crystal; symmetry; system; method; remark; result
KYS2; R-3m; -; PET-MAD-S 1.6+D3(BJ) (machine-learned potential); -; elastic stiffness constant C44 32.19 GPa
ScGaN2; P4/mmm; on the lattice of ScAlN2; DFT (PBEsol); -; elastic stiffness constant C44 162.6 GPa
V3Ti2Ge3; P63/mcm; -; PET-OMat-S (machine-learned potential); -; elastic stiffness constant C44 46.28 GPa
tetragonal ordered Zn₀.₅Hg₀.₅Se; No. 115; -; DFT (PBE); doubtful; "elastic stiffness constant C44 26.77 GPa; Poisson's ratio (Voigt–Reuss–Hill average) 0.332; polycrystalline longitudinal sound velocity 3.368 km/s; isotropic aggregate VS 1.688 km/s; Debye temperature from elastic constants 187.9 K"
tetragonal Ba₂ZrPbO₆; No. 123; -; MACE-MPA-0 (machine-learned potential); -; "elastic stiffness constant C44 60.08 GPa; Poisson's ratio (Voigt–Reuss–Hill average) 0.272; polycrystalline longitudinal sound velocity 5.536 km/s; isotropic aggregate VS 3.100 km/s; Debye temperature from elastic constants 408.4 K"
tetragonal Sr₂InSbO₆; No. 123; constrained to the Ba₂InSbO₆ lattice; DFT (PBEsol); -; "elastic stiffness constant C44 11.20 GPa; Poisson's ratio (Voigt–Reuss–Hill average) 0.349"
GaBP2; P-4m2; -; DFT-LDA; -; elastic stiffness constant C44 100.8 GPa
trigonal AgScO₂; No. 156; -; DFT (PBE); doubtful: the cell is unstable against strain in DFT; elastic stiffness constant C44 6.98 GPa